Zr3Ni4Bi2Sb2 in Fmm2, substitutional lutetium impurity at the zirconium site (site 2 of 2), 1 out of 9 / SOGGA11 / calculated maximum bandgap in the neighbourhood of the Fermi energy: 0.344 eV / calculated occupied-unoccupied gap: 0.000 eV
BaZrGeO5 in C2/c, neutral Ba vacancy, 32-atom cell / HSE06 / calculated maximum bandgap in the neighbourhood of the Fermi energy: 3.296 eV / calculated occupied-unoccupied gap: 2.146 eV / total spin magnetic moment of the cell: 2 μ_B / largest atomic spin magnetic moment: 0.490 μ_B
Ca3Cu8Ga3 in P-1 / PBEsol / density of states within about 0.4 eV of the Fermi energy: 0.420 states/eV per atom
LiAuC2 in P-6m2 / HSE06 / volume per atom: 16.7 Å³ per atom
TiWNi2Si2 in P21/m, (010) facet, 5.4 Å slab / PBEsol / density of states within about 0.2 eV of the Fermi energy: 0.773 states/eV per atom
Cs3H2F in I4/mmm, (100) facet, 4.3 Å slab / LDA / IP: 2.83 eV
Ca2Al2Se5 in P-3m1, Te substituting for Se (6-fold site), 1 in 20 / HSE06+D3(BJ) / calculated maximum bandgap in the neighbourhood of the Fermi energy: 1.456 eV / calculated occupied-unoccupied gap: 1.456 eV
MgScZr2 in P4mm, (110) facet, 6.7 Å slab / r2SCAN / average nearest-neighbor distance ⟨dNN⟩: 3.030 Å / film thickness t from the outermost nuclear positions: 4.631 Å / shortest interatomic distance: 2.982 Å